First-principles data

Calculations on CaGa2As2 (R-3m) with PET-OMAD-S (machine-learned potential) yield a compression modulus of 58 GPa.
Calculations on LuOF (Pnma) with GGA-PBEsol yield a compression modulus of 122 GPa.
Calculations on KAg3HfSe4 (P-43m) with GGA-PBEsol yield a compression modulus of 35 GPa.
With GGA-PBEsol, we obtain for ScLiSe2 (P-3m1) a compression modulus of 49 GPa.
Calculations on SrLuAuS3 (Cmcm) with GGA-PBEsol yield a compression modulus of 63 GPa.
Calculations on ZnGaAlS2O2 (C2) with HISS yield a compression modulus of 77 GPa.
Calculations on Sr2PtRh3 (R-3m) with HSE yield a compression modulus of 121 GPa.
Calculations on GaB2N2P (I-4m2) with PET-OMAD-S (machine-learned potential) yield a compression modulus of 202 GPa.
Calculations on Zn6SeTe5 (P-4m2) with PET-OMat-S (machine-learned potential) yield a compression modulus of 44 GPa.
With LDA, we obtain for Sn2SiC3 (Imm2) a compression modulus of 160 GPa.
With PET-OMAD-S (machine-learned potential), we obtain for Mg2NiCu (Fm-3m) a compression modulus of 83 GPa.
Calculations on Sc2InYN4 (Cm) with PET-OMat-S (machine-learned potential) yield a compression modulus of 167 GPa.
Calculations on CaWF6 (P312) with PET-MAD-S 1.6 (machine-learned potential) yield a compression modulus of 33 GPa.
With GGA-PBEsol, we obtain for TaZn7 (Fm-3m) a compression modulus of 113 GPa.
Calculations on Mn4S3Te (Cm) with PET-OMat-S (machine-learned potential) (remark: not the ground state) yield a compression modulus of 39 GPa.
With BEEF-vdW, we obtain for Ca2ZnO3 (Immm) a compression modulus of 98 GPa.
With GGA-PBEsol, we obtain for FeCo2NiN (P4/mmm) a compression modulus of 236 GPa.
With GGA-PBEsol, we obtain for MgY3O (Pm-3m) a compression modulus of 74 GPa.
Calculations on SrTa2O6 (P-31m) with r²SCAN yield a compression modulus of 105 GPa.
Calculations on MgScAgNi (F-43m) with HISS yield a compression modulus of 88 GPa.
Calculations on MgGa2GeN4 (I-42m) with PET-OMAD-S (machine-learned potential) yield a compression modulus of 166 GPa.
With EAM (force field), we obtain for TiNi3Pt (Cm) a compression modulus of 165 GPa.
With MACE-MPA-0 (machine-learned potential), we obtain for La4Ti2MgZnN2 (I4/mmm) a compression modulus of 70 GPa.
Calculations on RbKZn2F6 (Fm-3m) with PET-MAD-S 1.6 (machine-learned potential) yield a compression modulus of 83 GPa.